Calculated properties

| crystal | space group | method | density of states within about 0.4 eV of the Fermi level [states/eV per atom] |
|---|---|---|---|
| Mo3TaS6Se2 | P3m1 | PBE+D3(BJ) | 0.180 |